formula & symmetry & theory & remark & mixing enthalpy with respect to R3̄m PbBi₂Te₄ and R3̄m PbBi₂Se₄ [meV/atom] \\
\hline
PbBi2Te3Se & Pm & HSE06 & doubtful: it includes the strain energy of another functional's geometry & 9.987 \\